* methyl-functionalized amorphous SiO2 (model of SiOCH) with 2.8 Si-CH3/nm² and 1.4 OH/nm², pentakis(dimethylamido)tantalum adsorbed, 1.45 nm² supercell: transition-state theory on rev-vdW-DF2//r²SCAN+rVV10 (remark: not checked against measurements; one patch of a glass that a learned potential made; the slab may have a lower form) Ea(molecular desorption, 250 °C) in the Arrhenius rate law 0.76 eV, base-10 logarithm of the rate constant for desorption of the intact molecule in s⁻¹ at 150 °C 10.6, base-10 logarithm of the rate constant for desorption of the intact molecule in s⁻¹ at 250 °C 12.3
* gas-phase reaction Ir(CH2CHCHCH2)Cp → IrCp + CH2CHCHCH2: a collision-limit estimate on r²SCAN-D4//PBE0-D3(BJ) with Lindemann falloff (remark: not checked against measurements; the products need a change of spin) decadic logarithm of the maximum rate coefficient in s⁻¹ at 300 °C in 100 Pa of N2 -20.2
* α-AlF3(01-12) with an added AlF3 monomer, ligand transfer F* + SiHCl(CH3)2 → Cl* + SiHF(CH3)2, which hands Cl to the added Al atom (originally bonded to 5 F), 1.92 nm² surface cell: RPBE//r²SCAN+rVV10 (remark: r2SCAN+rVV10 missed its lab check on barriers) ΔE‡ relative to the adsorbed state 1.35 eV, transition state energy with respect to the separated reactants 1.27 eV, reverse reaction barrier with the products still adsorbed 0.26 eV
* clean Cu(111), reaction [C4H9S]* + AlMe2(OiPr) → Me* + [C4H9S]AlMe(OiPr) (AlMe2(OiPr) = isopropoxodimethylaluminium) at a full inhibitor layer of butanethiol (bound by BuSH → C4H9S* + ½ H2; 6.1 per nm²), 1.48 nm² supercell: optB88-vdW//r²SCAN+rVV10 (remark: not checked against measurements; from a constrained structure, not a true saddle) ETS relative to the separated reactants 3.22 eV, ΔE‡ (from the adsorbed state) 3.76 eV